* NaMn2Ge2 (I4/mmm): r2SCAN net spin moment 0.0 μB/atom
* YCu4Be (P-6m2): r2SCAN plasma energy ħω_p (r2SCAN) 5.96 eV, line resistivity at 8 nm linewidth and 300 K (square cross-section, r2SCAN) 17.3 μΩ cm, phonon-limited resistivity at 77 K from the Ziman formula (r2SCAN) 2.69 μΩ cm, τ_Drude (300 K, r2SCAN) 8.6 fs, temperature coefficient of resistivity (TCR) due to electron-phonon scattering at 300 K, calculated with r2SCAN 0.367 % per K, r2SCAN electrical resistivity anisotropy ratio (max/min) 1.56
* ZnInSbTe (R3m): HSE06+D3 net spin moment 0.0 μB/atom
* ZrAsSe (P4/nmm): r2SCAN net spin moment 0.0 μB/atom
* Ag3Pb2Cl7 (Cmc21): DD-r2SCANH with spin-orbit coupling theoretical energy band gap 4.0 eV
* RbSnTe3 (P-1): r2SCAN+rVV10 formation enthalpy -0.5 eV atom⁻¹
* CdAlSbTe (R3m), temperature: 600, bands: hse06, doping: 19: r2SCAN's bands fitted to HSE06's (with spin-orbit coupling) bandgap of the input band structure (HSE06 with spin-orbit coupling, negative if the bands overlap) 1.74 eV
* La3SbTe3 (P21/m): r2SCAN+rVV10 cell volume per atom 39 A^3/atom
* zircon-type scandium orthophosphate (I41/amd): r2SCAN+D4 formation enthalpy -3.2 eV atom⁻¹
* Ba6Pt2Zn (C2/m): r2SCAN (remark: the magnetic order is undecided) largest local moment 0.10 μ_B, saturation magnetisation μ_0M_s 0.02 T, unsigned degree of spin polarisation at E_F 8 %
* Ag2GeTe2Se (Cmc21): HSE06+D3 formation enthalpy -0.1 eV atom⁻¹
* Fe5Sn (P-3m1), (01-11) surface: r2SCAN+rVV10 surface formation energy 2.1 J/m²
* Zr2NbGe2 (P4/mbm): r2SCAN formation enthalpy -0.8 eV atom⁻¹
* Fe6CoSi (R-3m), double counting: fixed, bands: r2scan, kelvin: 600, wavelength: 5000: r2SCAN+DMFT at 600 K with a fixed double counting, paramagnetic, from the conductivity under 0.5 eV DMFT plasma energy from the partial conductivity sum rule with a cutoff of 0.5 eV 4.57 eV
* (100)-oriented Rh2O3(II)-type aluminium oxide surface: r2SCAN ionization energy 6.3 eV
* bismuth manganese trioxide (BiMnO3) (C2/c): r2SCAN largest local moment 3.81 μ_B, saturation magnetisation μ_0M_s 0.76 T, energy of the lowest non-ferromagnetic order relative to the ferromagnetic state 55 meV per magnetic atom [expt.: saturation moment per atom 0.72 μB (monoclinic perovskite); BiMnO3 (monoclinic perovskite, C2): ordered moment 3.2 μB (for Mn, 20 K, neutron powder diffraction)]
* CsAu2Sn2 (C2/m): Eliashberg theory (on r2SCAN's linear response, with PBEsol's spin-orbit correction) γ (r2SCAN, with SOC correction if any) 4.16 mJ/(mol K²), anisotropic Eliashberg T_c (r2SCAN, with any spin-orbit correction) 0.0 K, electron-phonon coupling parameter λ_el-ph 0.33, isotropic Migdal–Eliashberg critical temperature 0.0 K, λ⟨ω²⟩ (r2SCAN, with any SOC correction) 29 meV², logarithmic moment ω_log of the Eliashberg spectral function at the r2SCAN level, after any spin-orbit correction 6.8 meV
* Y6Se2S3 (C2/m), spin-orbit: if heavy: r2SCAN r2SCAN resistivity of a square wire of width 8 nm at 300 K, including any spin-orbit correction 62.4 μΩ cm
* Mo12NiSi3 (Pmmm): r2SCAN+rVV10 formation enthalpy -0.3 eV atom⁻¹
* MgIn5S8 (R-3m): r2SCAN formation enthalpy -0.9 eV atom⁻¹
* Zn3Ti2O7 (Cmc21): r2SCAN ε_∞ (r2SCAN) 5.74
* Ag3V2O8 (P-1): HSE06 (remark: without scattering by spins, k-mesh untested) a-axis lattice thermal conductivity at 300 K (BTE, HSE06) 4.86 W/(m·K), lattice contribution to the thermal conductivity along b at 300 K (Boltzmann transport, HSE06 hybrid functional) 6.13 W/(m·K), κ_L along c at 300 K (HSE06, phonon BTE) 3.12 W/(m·K), directionally averaged lattice thermal conductivity κ_L of the isotopically pure crystal at 300 K from the HSE06 phonon BTE 4.57 W/(m·K), lattice thermal conductivity (LTC) along the highest-LTC direction, HSE06-BTE, 300 K 6.55 W/(m·K)
* Sc3Se3S (Cm), (31-1) surface: r2SCAN surface formation energy 0.5 J/m²
* (010)-oriented Tl4As2S5 surface (Cm): r2SCAN+rVV10 surface formation energy 0.3 J/m²